First-principles data

Crystal	System	Method	Remark	Final Ek(remaining atoms) at t = 543 fs [eV]	Potential energy change at the end of the simulation (543 fs) [eV]	Energy lost to the surrounding solid (modeled as damping) by the end of the simulation at 543 fs [eV]
Si(100)-(2×1):F with one F per dimer Si atom	one impact of a neutral 50 eV Ar atom, incidence 0° from the normal, target 0.1 Å from the centre of the widest open gap between the top atoms, straight path 1.89 Å from Si located 1.2 Å below the top and 0.15 Å from Si located 2.5 Å below the top, T_slab = 0 K	r²SCAN molecular dynamics	the slab is thin for this impact; one trajectory, not a mean	2.86	13.44	9.80